wurtzite AlN (P63mc), Si on Al's site next to a vacancy of Al, charge +1, spin 3/2, about C1 symmetry, nucleus: N with 3 Al at 1.87 to 1.89 Å, with the most spin by PBEsol on HSE06 geometries (remark: the ground state is unsure) → ¹⁴N Fermi contact hyperfine constant 6.84 MHz, ¹⁴N anisotropic hyperfine constant b (A∥ = a + 2b) 10.7 MHz, ¹⁴N NQCC 4.76 MHz, local spin population from Voronoi analysis 0.730 electrons
the reaction RhF6* → RhF5* + F* on Si-terminated MnP-type RhSi(011) (axes b < a < c) precovered with 7.6 CH3 per nm², 1.58 nm² cell by rev-vdW-DF2 (remark: the layer rearranges into a higher form than its reference, and a lower one may exist; the search may have missed a lower arrangement of the layer) → stretched Rh-F bond length in the TS geometry (bond breaking) 3.38 Å, imaginary frequency of the transition state (magnitude, rigid slab) 27 cm-1, net atomic Bader charges summed over the adsorbate in the transition state -2.46 e, ZPVE correction to the forward barrier height 0.00 eV
gaseous TeOBr, name: bromooxotellurium by G0W0@ωB97X-D3(BJ)//ωB97X-D3(BJ) (remark: not checked against measurements) → ionisation energy of occupied level 13, counted from the highest, degenerate levels grouped 19.9 eV, ionisation energy of occupied level 14, counted from the highest, degenerate levels grouped 24.7 eV, ionisation energy of occupied level 15, counted from the highest, degenerate levels grouped 28.5 eV, ionisation energy of occupied level 16, counted from the highest, degenerate levels grouped 29.4 eV
amorphous In-Ga-Zn oxide (In:Ga:Zn = 1:1:4), Ga atom (bonded to 4 O; 3.16 Å from the defect) at an O vacancy holding one H (charge +1; as H on metal; the missing O was bonded to 1 In, 1 Ga and 2 Zn; nearest metals Ga at 1.8 Å, Zn at 2.0 Å, In at 2.5 Å, Zn at 2.6 Å and Ga at 3.2 Å) by LAK on r²SCAN geometries (remark: such values missed their lab check; a learned potential made the glass) → C_Q (e²qQ/h) of ⁷¹Ga -9.0 MHz
TiN(001)/m-ZrO2(010)/TiN(001) (+5.5 O/nm²), added O atom (bonded to 5 Ti at 2.07 to 2.31 Å; in the electrode's outer plane) at O on N's site (in the electrode's outer plane) in a stack by PBEsol ΔSCF on r²SCAN geometries (remark: atoms' shifts narrowly missed their lab check; one small model of the interface; the oxide's binding energies are probably too high) → O 1s BE (vs. E_F, calibrated to one measured line) 530.61 eV
HCO* on Ru(10-15) at an acac precoverage of 1.8 nm⁻², 1.69 nm² cell, acac: acetylacetonate by rev-vdW-DF2 → net Bader charge of the adsorbate -0.46 e, work-function difference between the surface with and without the adsorbate 0.35 eV, largest harmonic frequency of the adsorbed species 2791 cm-1
anatase TiO2 with 2 W_Ti + 1 Ti vacancy per 16 f.u., most stable of the configurations tested, unstressed C2 structure, axes as in ideal anatase with a ≤ b, single-domain constant-strain values at 0 K by PBEsol (remark: the same calculation in r2SCAN+rVV10 missed its lab check) → mean static relative permittivity 50.9, static ε_r (E ∥ a) 63.8, zero-frequency dielectric constant for E ∥ b 63.8, c-axis static dielectric constant 24.9
second transition state in the aqueous cleavage of the B-N bond of B(NH2)(OH)-NHB(NH2)2 (a cluster model of boron nitride) by H3PO4, 3 further explicit waters, etchant at 1 mol/L, associative path; at this point: 2 H transfers by ωB97M-V/SMD//B3LYP-D4 → Wiberg bond order (WBO) of the boron–nitrogen bond to the leaving group 0.80, intrinsic atomic orbital partial charge on the central boron atom 0.80 e, net atomic charge of the leaving N from IAO population analysis -0.83 e
Ca and Ge co-doped wurtzite GaN (25% and 25% of cation sites, respectively), zero stress, one Ga24Ca12Ge12N48 SQS supercell, coherent switching path through the planar layered-hexagonal structure by r2SCAN (remark: the same calculation in r2SCAN+rVV10 missed its lab check; real films switch at far lower fields) → forward intrinsic coercive field (maximum-slope estimate from the switching path) 36.2 MV/cm, intrinsic E_c from the steepest slope of the path (backward) 37.7 MV/cm
α-cristobalite SiO2(101) surface with 4.9 single silanol groups per nm², band of the antisymmetric N-C stretch of CH3 bonded to N (mixed with the rock of CH3 bonded to N; the 2nd highest in wavenumber of 3 such; one mode per cell) at the reacting site after the step Hf-O-H* + SiH(NMe2)3 → Hf-O-SiH(NMe2)2* + HNMe2 (earlier: HfCl4 binds at O-H and loses Cl as HCl, then H2O replaces the grafted group's Cl with OH, releasing HCl (three times)), cell covering 1.6 square nanometres by r²SCAN+rVV10 (remark: such values missed their lab check in r2SCAN+rVV10; the product may have lower forms) → band position (harmonic approximation) 1140 cm-1
H-covered Si(001)-2×1, neutral Sb atom on Si's site, 2.36 nm² cell by r²SCAN+rVV10 → Hirshfeld charge of the Sb atom (in the second atomic layer) 0.12 e, Hirshfeld charge of the Sb atom (in the top atomic layer, without that site's H) 0.06 e
niobium nitride Nb4N3 (I4/mmm), Ti replacing Nb, energetically preferred site among the inequivalent ones by PBEsol on r²SCAN geometries (remark: not checked against measurements) → defect formation energy of dissolved Ti, chemical potentials fixed by bulk Ti and bulk Nb -1.15 eV
a-InGaO (In:Ga = 3:1), O atom (bonded to 2 In and 1 Ga; 3.77 Å from the defect) at an O vacancy holding two H (charge 0; as two H on metals; the missing O was bonded to 3 In and 1 Ga; nearest metals Ga at 2.1 Å, In at 2.2 Å, In at 2.2 Å, In at 2.3 Å and In at 3.6 Å) by LAK on r²SCAN geometries (remark: such values missed their lab check; a learned potential made the glass) → C_Q (e²qQ/h) of ¹⁷O 5.81 MHz
GaAl3P4 (P-43m), Na on Al's site, an ordered alloy by HSE06 → q_max (stable charge states) 1 e, lowest thermodynamically stable charge state -2 e
the gas-phase protolysis Sc(Me-amd)Cp2 + CH3OH → Sc(Me-amd)(CH3O)Cp + CpH, Me-amd: N,N'-dimethylacetamidinate by r²SCAN-D4//ωB97X-D3(BJ) (remark: the same calculation in ωB97M-V missed its lab check on activation energies) → 298 K activation enthalpy for the singlet channel measured from the separated-reactant asymptote 23.8 kJ/mol
α-quartz germania (P3121), complex of F replacing O and Al replacing Ge, charge -1, spin 1/2, about C1 symmetry, nucleus: O with 2 Ge at 1.73 to 1.79 Å, 1.79 Å from the atom with the most spin, the lower in isotropic coupling's size of 2 such by HSE06 (remark: this charge is never the stable one) → isotropic ¹⁷O hyperfine constant A_iso -61.2 MHz, uniaxial hyperfine constant b of the oxygen-17 nucleus (A∥ = a + 2b) -15.0 MHz, e²qQ/h for ¹⁷O -7.21 MHz, EFG asymmetry (V_xx − V_yy)/V_zz 0.65, local spin population from Voronoi analysis 0.088 electrons, s contribution to the site's PAW-sphere spin magnetisation 0.007 electrons